First-principles data

According to rev-vdW-DF2, arsenic triselenide [C2/m] (under 1.5 GPa) (remark: doubtful) has a mean electron effective mass of 0.19 m_e. When As2Se3 (phase not stated) at ambient pressure is measured, the electron mass is 0.36 m_e.
According to LDA+U, Y2ScGaO6 [R-3] has a mean electron effective mass of 0.82 m_e.
According to PBEsol, Cs2Au2HfSe4 [C222] (in the unit cell of Cs2Ag2HfSe4) has a mean electron effective mass of 0.23 m_e.
According to r2SCAN+D4, BiOF [R-3m] (+4.5% shear strain between [1-100] and [0001]) has a mean electron effective mass of 0.53 m_e.